We ran scalar-relativistic r²SCAN on a single gas-phase pair of neutral Ca and Hg atoms (lowest state found, referenced to the free atoms) (remark: not checked against measurements) and found that its interaction energy at a separation of 0.7 Å is 718.0 eV, its interaction energy at a separation of 0.8 Å is 428.7 eV, its interaction energy at a separation of 0.9 Å is 265.7 eV, its interaction energy at a separation of 1 Å is 170.5 eV, its interaction energy at a separation of 1.1 Å is 112.1 eV and its interaction energy at a separation of 1.2 Å is 75.01 eV.
When a single gas-phase pair of neutral Li and Mo atoms (lowest state found, referenced to the free atoms) is calculated with scalar-relativistic MP2 (remark: not checked against measurements), the interaction energy at a separation of 0.1 Å is 8638.0 eV, the interaction energy at a separation of 0.125 Å is 5963.0 eV, the interaction energy at a separation of 0.15 Å is 4313.2 eV, the interaction energy at a separation of 0.2 Å is 2514.4 eV, the interaction energy at a separation of 0.25 Å is 1632.2 eV and the interaction energy at a separation of 0.3 Å is 1124.4 eV.
We ran scalar-relativistic ωB97M-V on a single gas-phase pair of neutral O and K atoms (lowest state found, referenced to the free atoms) (remark: not checked against measurements) and found that its interaction energy at a separation of 0.1 Å is 11206.2 eV, its interaction energy at a separation of 0.125 Å is 7869.4 eV, its interaction energy at a separation of 0.15 Å is 5807.4 eV, its interaction energy at a separation of 0.2 Å is 3431.2 eV, its interaction energy at a separation of 0.25 Å is 2160.1 eV and its interaction energy at a separation of 0.3 Å is 1432.7 eV.
We ran scalar-relativistic MP2 on an isolated pair of neutral Be and Ti atoms (lowest electronic state found, relative to the separate atoms) (remark: not checked against measurements) and found that its interaction energy at a separation of 0.07 Å is 11169.1 eV, its interaction energy at a separation of 0.1 Å is 6603.3 eV, its interaction energy at a separation of 0.125 Å is 4652.3 eV, its interaction energy at a separation of 0.15 Å is 3450.2 eV, its interaction energy at a separation of 0.2 Å is 2072.3 eV and its interaction energy at a separation of 0.25 Å is 1321.5 eV.
We ran scalar-relativistic r²SCAN on a single gas-phase pair of neutral H and Au atoms (lowest state found, referenced to the free atoms) (remark: not checked against measurements) and found that its interaction energy at a separation of 0.7 Å is 38.87 eV, its interaction energy at a separation of 0.8 Å is 20.85 eV, its interaction energy at a separation of 0.9 Å is 10.44 eV, its interaction energy at a separation of 1 Å is 4.289 eV, its interaction energy at a separation of 1.1 Å is 0.651 eV and its interaction energy at a separation of 1.2 Å is -1.452 eV.
When an isolated pair of neutral Si and Mn atoms (lowest electronic state found, relative to the separate atoms) is calculated with scalar-relativistic CCSD(T) (remark: not checked against measurements), the interaction energy at a separation of 1 Å is 61.46 eV, the interaction energy at a separation of 1.4 Å is 10.37 eV, the interaction energy at a separation of 1.5 Å is 6.480 eV, the interaction energy at a separation of 1.6 Å is 3.761 eV, the interaction energy at a separation of 1.8 Å is 0.682 eV and the interaction energy at a separation of 2 Å is -0.709 eV.
We ran scalar-relativistic LDA on an isolated pair of neutral Rb and Pb atoms (lowest electronic state found, relative to the separate atoms) (remark: not checked against measurements) and found that its interaction energy at a separation of 0.8 Å is 698.1 eV, its interaction energy at a separation of 0.9 Å is 432.6 eV and its interaction energy at a separation of 1 Å is 275.1 eV.
We ran scalar-relativistic MP2 on a single gas-phase pair of neutral V and Zr atoms (lowest state found, referenced to the free atoms) (remark: not checked against measurements) and found that its interaction energy at a separation of 0.9 Å is 175.6 eV, its interaction energy at a separation of 1 Å is 105.0 eV, its interaction energy at a separation of 1.1 Å is 61.59 eV and its interaction energy at a separation of 2 Å is -1.333 eV.
We ran scalar-relativistic ωB97M-V on a single gas-phase pair of neutral F and Ir atoms (lowest state found, referenced to the free atoms) (remark: not checked against measurements; lacks spin-orbit coupling, which matters here) and found that its interaction energy at a separation of 0.8 Å is 175.7 eV, its interaction energy at a separation of 0.9 Å is 103.7 eV, its interaction energy at a separation of 1 Å is 61.00 eV, its interaction energy at a separation of 1.1 Å is 34.59 eV, its interaction energy at a separation of 1.2 Å is 18.19 eV and its interaction energy at a separation of 1.3 Å is 8.201 eV.
We ran scalar-relativistic Hartree-Fock on an isolated pair of neutral Na and Cl atoms (lowest electronic state found, relative to the separate atoms) (remark: not checked against measurements) and found that its interaction energy at a separation of 1.5 Å is 7.025 eV, its interaction energy at a separation of 1.6 Å is 3.675 eV, its interaction energy at a separation of 1.8 Å is -0.352 eV and its interaction energy at a separation of 2 Å is -2.178 eV.
We ran scalar-relativistic PBE0 on a single gas-phase pair of neutral Sc and Kr atoms (lowest state found, referenced to the free atoms) (remark: not checked against measurements) and found that its interaction energy at a separation of 2 Å is 3.668 eV, its interaction energy at a separation of 2.2 Å is 1.830 eV, its interaction energy at a separation of 2.4 Å is 0.968 eV, its interaction energy at a separation of 2.6 Å is 0.561 eV, its interaction energy at a separation of 2.8 Å is 0.353 eV and its interaction energy at a separation of 3 Å is 0.232 eV.
When an isolated pair of neutral Ti and Se atoms (lowest electronic state found, relative to the separate atoms) is calculated with scalar-relativistic ωB97M-V (remark: not checked against measurements), the interaction energy at a separation of 2 Å is -3.092 eV.
When a single gas-phase pair of neutral He and Os atoms (lowest state found, referenced to the free atoms) is calculated with scalar-relativistic Hartree-Fock (remark: not checked against measurements; lacks spin-orbit coupling, which matters here), the interaction energy at a separation of 1.2 Å is 8.140 eV, the interaction energy at a separation of 1.3 Å is 5.532 eV, the interaction energy at a separation of 1.4 Å is 4.012 eV, the interaction energy at a separation of 1.5 Å is 3.148 eV, the interaction energy at a separation of 1.6 Å is 2.478 eV and the interaction energy at a separation of 1.8 Å is 1.546 eV.
We ran scalar-relativistic CCSD(T) on an isolated pair of neutral B and I atoms (lowest electronic state found, relative to the separate atoms) (remark: not checked against measurements) and found that its interaction energy at a separation of 1.8 Å is -2.533 eV and its interaction energy at a separation of 2 Å is -3.516 eV.
We ran scalar-relativistic PBE0 on an isolated pair of neutral Al and Xe atoms (lowest electronic state found, relative to the separate atoms) (remark: not checked against measurements) and found that its interaction energy at a separation of 0.6 Å is 788.8 eV, its interaction energy at a separation of 0.7 Å is 485.8 eV, its interaction energy at a separation of 0.8 Å is 303.4 eV, its interaction energy at a separation of 0.9 Å is 197.1 eV, its interaction energy at a separation of 1 Å is 133.9 eV and its interaction energy at a separation of 1.1 Å is 94.24 eV.
We ran scalar-relativistic r²SCAN on a single gas-phase pair of neutral V and Ga atoms (lowest state found, referenced to the free atoms) (remark: not checked against measurements; r2SCAN's free V atom has a configuration that isn't the lowest in CCSD(T)) and found that its interaction energy at a separation of 0.9 Å is 148.4 eV, its interaction energy at a separation of 1 Å is 94.47 eV, its interaction energy at a separation of 1.1 Å is 59.90 eV, its interaction energy at a separation of 1.2 Å is 38.35 eV, its interaction energy at a separation of 1.3 Å is 24.91 eV and its interaction energy at a separation of 1.4 Å is 16.20 eV.
We ran scalar-relativistic LDA on a single gas-phase pair of neutral Nb and Cd atoms (lowest state found, referenced to the free atoms) (remark: not checked against measurements) and found that its interaction energy at a separation of 1.3 Å is 59.90 eV, its interaction energy at a separation of 1.4 Å is 39.90 eV, its interaction energy at a separation of 1.5 Å is 26.59 eV, its interaction energy at a separation of 1.6 Å is 17.67 eV, its interaction energy at a separation of 1.8 Å is 7.529 eV and its interaction energy at a separation of 2 Å is 2.753 eV.
We ran scalar-relativistic CCSD(T) on a single gas-phase pair of neutral Ca and Br atoms (lowest state found, referenced to the free atoms) (remark: not checked against measurements) and found that its interaction energy at a separation of 0.4 Å is 2492.2 eV, its interaction energy at a separation of 0.45 Å is 1768.7 eV, its interaction energy at a separation of 0.5 Å is 1275.2 eV, its interaction energy at a separation of 0.6 Å is 721.9 eV, its interaction energy at a separation of 0.7 Å is 448.3 eV and its interaction energy at a separation of 0.8 Å is 293.3 eV.
We ran scalar-relativistic CCSD(T) on a single gas-phase pair of neutral Kr and Mo atoms (lowest state found, referenced to the free atoms) (remark: not checked against measurements) and found that its interaction energy at a separation of 1.6 Å is 18.35 eV, its interaction energy at a separation of 1.8 Å is 8.639 eV, its interaction energy at a separation of 2.2 Å is 2.262 eV, its interaction energy at a separation of 2.4 Å is 1.118 eV, its interaction energy at a separation of 2.6 Å is 0.565 eV and its interaction energy at a separation of 2.8 Å is 0.288 eV.
We ran scalar-relativistic PBE0 on a single gas-phase pair of neutral Cu and Mo atoms (lowest state found, referenced to the free atoms) (remark: not checked against measurements) and found that its interaction energy at a separation of 0.3 Å is 7818.4 eV, its interaction energy at a separation of 0.35 Å is 5254.7 eV, its interaction energy at a separation of 0.4 Å is 3646.0 eV, its interaction energy at a separation of 0.45 Å is 2595.9 eV, its interaction energy at a separation of 0.5 Å is 1905.0 eV and its interaction energy at a separation of 0.6 Å is 1031.5 eV.
When a single gas-phase pair of neutral Li and In atoms (lowest state found, referenced to the free atoms) is calculated with scalar-relativistic Hartree-Fock (remark: not checked against measurements), the interaction energy at a separation of 1.4 Å is 8.138 eV, the interaction energy at a separation of 1.5 Å is 5.927 eV, the interaction energy at a separation of 1.6 Å is 4.340 eV, the interaction energy at a separation of 1.8 Å is 2.343 eV, the interaction energy at a separation of 2 Å is 1.166 eV and the interaction energy at a separation of 2.2 Å is 0.341 eV.
When an isolated pair of neutral Ni and As atoms (lowest electronic state found, relative to the separate atoms) is calculated with scalar-relativistic Hartree-Fock (remark: not checked against measurements), the interaction energy at a separation of 0.6 Å is 813.2 eV, the interaction energy at a separation of 0.7 Å is 472.5 eV, the interaction energy at a separation of 0.8 Å is 281.4 eV, the interaction energy at a separation of 0.9 Å is 169.4 eV, the interaction energy at a separation of 1 Å is 102.0 eV and the interaction energy at a separation of 1.1 Å is 62.68 eV.
We ran scalar-relativistic ωB97M-V on an isolated pair of neutral Ca and Sc atoms (lowest electronic state found, relative to the separate atoms) (remark: not checked against measurements) and found that its interaction energy at a separation of 0.5 Å is 896.8 eV, its interaction energy at a separation of 0.6 Å is 538.5 eV, its interaction energy at a separation of 0.7 Å is 329.3 eV, its interaction energy at a separation of 0.8 Å is 200.2 eV, its interaction energy at a separation of 0.9 Å is 127.1 eV and its interaction energy at a separation of 1 Å is 86.65 eV.
When a single gas-phase pair of neutral Ne and Te atoms (lowest state found, referenced to the free atoms) is calculated with scalar-relativistic LDA (remark: not checked against measurements), the interaction energy at a separation of 1.1 Å is 53.62 eV, the interaction energy at a separation of 1.2 Å is 33.52 eV, the interaction energy at a separation of 1.3 Å is 21.21 eV, the interaction energy at a separation of 1.4 Å is 13.61 eV, the interaction energy at a separation of 1.5 Å is 8.857 eV and the interaction energy at a separation of 1.6 Å is 5.865 eV.
We ran scalar-relativistic Hartree-Fock on a single gas-phase pair of neutral S and Au atoms (lowest state found, referenced to the free atoms) (remark: not checked against measurements) and found that its interaction energy at a separation of 0.7 Å is 594.4 eV, its interaction energy at a separation of 0.8 Å is 361.3 eV, its interaction energy at a separation of 0.9 Å is 220.7 eV, its interaction energy at a separation of 1 Å is 136.6 eV, its interaction energy at a separation of 1.1 Å is 85.58 eV and its interaction energy at a separation of 1.2 Å is 54.29 eV.
When a single gas-phase pair of neutral Ba and Hf atoms (lowest state found, referenced to the free atoms) is calculated with scalar-relativistic r²SCAN (remark: not checked against measurements; lacks spin-orbit coupling, which matters here), the interaction energy at a separation of 1.8 Å is 11.62 eV, the interaction energy at a separation of 2 Å is 4.628 eV, the interaction energy at a separation of 2.2 Å is 1.178 eV, the interaction energy at a separation of 2.4 Å is -0.368 eV and the interaction energy at a separation of 2.6 Å is -1.048 eV.
We ran scalar-relativistic Hartree-Fock on a single gas-phase pair of neutral Ar and Au atoms (lowest state found, referenced to the free atoms) (remark: not checked against measurements) and found that its interaction energy at a separation of 2.2 Å is 1.744 eV, its interaction energy at a separation of 2.4 Å is 1.014 eV, its interaction energy at a separation of 2.6 Å is 0.611 eV, its interaction energy at a separation of 2.8 Å is 0.374 eV and its interaction energy at a separation of 3 Å is 0.229 eV.
We ran scalar-relativistic CCSD(T) on an isolated pair of neutral Si and Sn atoms (lowest electronic state found, relative to the separate atoms) (remark: not checked against measurements) and found that its interaction energy at a separation of 0.25 Å is 7541.9 eV, its interaction energy at a separation of 0.3 Å is 5024.4 eV, its interaction energy at a separation of 0.35 Å is 3494.4 eV, its interaction energy at a separation of 0.4 Å is 2460.4 eV, its interaction energy at a separation of 0.5 Å is 1310.7 eV and its interaction energy at a separation of 0.6 Å is 768.2 eV.
When a single gas-phase pair of neutral Be and Al atoms (lowest state found, referenced to the free atoms) is calculated with scalar-relativistic Hartree-Fock (remark: not checked against measurements), the interaction energy at a separation of 0.6 Å is 108.5 eV, the interaction energy at a separation of 0.7 Å is 67.77 eV, the interaction energy at a separation of 0.8 Å is 45.02 eV, the interaction energy at a separation of 0.9 Å is 31.56 eV, the interaction energy at a separation of 1 Å is 22.95 eV and the interaction energy at a separation of 1.1 Å is 16.98 eV.
When an isolated pair of neutral Fe and Ag atoms (lowest electronic state found, relative to the separate atoms) is calculated with scalar-relativistic LDA (remark: not checked against measurements), the interaction energy at a separation of 1.3 Å is 31.43 eV, the interaction energy at a separation of 1.4 Å is 19.62 eV, the interaction energy at a separation of 1.5 Å is 12.07 eV, the interaction energy at a separation of 1.6 Å is 7.001 eV, the interaction energy at a separation of 1.8 Å is 1.330 eV and the interaction energy at a separation of 2 Å is -1.006 eV.
We ran scalar-relativistic PBE0 on an isolated pair of neutral Nb and Ru atoms (lowest electronic state found, relative to the separate atoms) (remark: not checked against measurements) and found that its interaction energy at a separation of 1.3 Å is 33.26 eV, its interaction energy at a separation of 1.4 Å is 17.05 eV, its interaction energy at a separation of 1.5 Å is 7.160 eV, its interaction energy at a separation of 1.6 Å is 1.359 eV, its interaction energy at a separation of 1.8 Å is -3.407 eV and its interaction energy at a separation of 2 Å is -4.045 eV.
We ran scalar-relativistic PBE0 on a single gas-phase pair of neutral Ga and Xe atoms (lowest state found, referenced to the free atoms) (remark: not checked against measurements) and found that its interaction energy at a separation of 2.2 Å is 2.638 eV, its interaction energy at a separation of 2.4 Å is 1.328 eV, its interaction energy at a separation of 2.6 Å is 0.640 eV, its interaction energy at a separation of 2.8 Å is 0.282 eV, its interaction energy at a separation of 3 Å is 0.103 eV and its interaction energy at a separation of 3.25 Å is 0.005 eV.